compound & space group & system & theory & remark & result \\
\hline
amorphous In-Ga-Zn oxide (In:Ga:Zn = 4:1:1) & - & O atom (neighbours In at 2.02 Å (which has 5 O), In at 2.13 Å (5 O), In at 2.15 Å (5 O); 3.08 Å from the defect) at interstitial H (charge -1; as H on metal; nearest metals Zn at 1.8 Å, In at 1.8 Å, Zn at 3.2 Å, Ga at 3.4 Å and Ga at 3.7 Å) & r²SCAN & such values missed their lab check; a learned potential made the glass; usually not the lowest form at this charge; includes a lasting rearrangement of the glass & ¹⁷O quadrupolar coupling constant C_Q 5.63 MHz; EFG asymmetry parameter η 0.33 \\
2H-WSe2 (P63/mmc) substitutionally doped with titanium to 6.7×10²⁰ cm⁻³ (4.17% of the tungsten sites) & - & bulk layered structure, periodically repeated neutral impurities, r2SCAN+rVV10 lattice of the pure host, spin-orbit coupling not included & LAK on r2SCAN+rVV10 geometries & not checked against measurements; its carriers are neither clearly free nor bound; the valence band edge is ill-defined & calculated center of gravity of the minority-spin in-gap impurity band relative to the valence-band maximum 0.15 eV; calculated minority-spin in-gap impurity band minimum (energy above the VBM) 0.09 eV; calculated minority-spin in-gap impurity band maximum above the valence band edge 0.27 eV; electron filling of the in-gap impurity band (minority spin) 0.0 %; Ti contribution to the minority-spin impurity band in the band gap 16 %; fraction of the minority-spin in-gap impurity band localized on the nearest neighbors of Ti 11 % \\
Ge dangling bond with mixed back-bonding (two Si, one Ge) near SiO2-covered relaxed Si0.5Ge0.5(001) & - & 1.4 Å into the Si0.5Ge0.5 from interface 1, total charge 0, reaction: Ge-F + H2O → Ge-OH + HF & RPBE & one path at one site in one model; not checked against measurements & forward barrier height 0.90 eV; reverse barrier 0.66 eV; energy difference between final and initial states, E_f − Ei 0.25 eV \\
baddeleyite-type HfO2 & - & complex of a magnesium-for-hafnium substitution and copper in an interstitial position, charge -3, atom: Cu with 4 O at 1.94 to 2.49 Å, 1 Mg at 2.53 Å and 3 Hf at 2.56 to 2.75 Å, part of the defect & r2SCAN ΔSCF & such values missed their lab check, which had only other elements & Cu 2p core-level binding energy shift relative to substitutional Cu on the Hf site in charge state -3 1.71 eV; initial-state term of ΔEB(Cu 2p) (reference: Cu on the Hf site, defect charge -3) 2.37 eV; final-state contribution to the Cu 2p core-level shift relative to Cu on the Hf site in charge state -3 -0.66 eV \\
ordered Hf0.5Zr0.5O2 & #7 & complex of a carbon-for-oxygen substitution and a fluorine-for-oxygen substitution, polar orthorhombic phase, Hf and Zr in alternate (001) planes, charge -2, spin 1/2, on the O site with 1 Hf and 2 Zr at a mean 2.11 Å and the O site with 2 Hf and 2 Zr at a mean 2.19 Å, about C1 symmetry, nucleus: Zr with 6 O at 2.11 to 2.43 Å and 1 F at 2.14 Å, with the most spin & HSE & - & Voronoi atomic spin population ρ 0.425 electrons; net s-electron spin within the atom's projector augmented-wave sphere 0.037 electrons; p-projected spin magnetization within the atom's PAW sphere -0.001 electrons; atomic d spin population ρd (PAW sphere) 0.326 electrons; f-orbital spin population in the atom's PAW sphere 0.001 electrons \\
Nb & Im-3m & H-N pair (interstitial H and interstitial N), 108-site supercell & r²SCAN & - & H–N interatomic distance (most energetically favourable geometry identified) 4.08 Å \\
Zn and Ti co-doped wurtzite AlN (8.33% and 8.33% of cation sites, respectively) & - & (0001) film biaxially strained by -3%, one Al40Zn4Ti4N48 SQS, P reversal in 48 f.u., lowest path found, path unconstrained & LDA & not checked against measurements; may be too low & ferroelectric switching barrier 94.4 meV per formula unit \\
alpha-Al2O3 & #167 & complex of a nitrogen-for-oxygen substitution and copper in an interstitial position, C1-symmetric defect with net charge +1 & RPBE at r2SCAN's lattice & - & mean N–Al distance over 2 neighbors of the defect N atom in a 80-site cell with one k-point 1.903 Å \\
zinc-blende GaAs & F-43m & N on As's site next to Si on Ga's site, charge 0, spin 1/2, about Cs symmetry, nucleus: Ga with 4 As at 2.45 to 2.48 Å, 6.7 Å from the atom with the most spin, mean of 2 alike & DD-PBE0 on HSE06 geometries & this charge is never the stable one; probably depends on the cell's size; rough, as it's sensitive to the k-mesh; the isotropic part lacks core polarization & Fermi contact term for ⁶⁹Ga 107 MHz; ⁶⁹Ga anisotropic hyperfine parameter b (A∥ = a + 2b) 1.69 MHz \\
zircon (ZrSiO4) & - & barium-for-zirconium substitution, growth conditions chosen to minimise the dopant's formation energy, chemical potentials of -5.82 eV (Ba) and -9.04 eV (Zr) referenced to the elements & r2SCAN with HSE06 band edges & not checked against measurements & formation energy in the -2 charge state with the Fermi level at the valence band maximum 9.96 eV; defect formation enthalpy with the Fermi energy at midgap 3.51 eV \\
Zr(NMe2)4 adsorbed on bare GaN(10-10) & - & coverage 0.55 × 10¹⁴ cm⁻², molecular state & ωB97M-V//r2SCAN+rVV10 & not checked against measurements; partly dissociated, with a bond stretched by over 18% & energy of adsorption, negative when adsorption is favorable -5.26 eV \\
solid Re(C9H18N)O3 (C9H18N has SMILES CC1(C)CCCC(C)(C)[N-]1) & - & molecular crystal, space group Pnma, 4 formula units per primitive cell & rev-vdW-DF2 & - & Re-O bond length (avg.) 1.739 Å; Re-N bond length (avg.) 1.923 Å; closest intermolecular O···H contact 2.35 Å; smallest intermolecular H–H separation 2.18 Å; smallest intermolecular C–C separation 3.34 Å; closest intermolecular Re···O contact 3.45 Å \\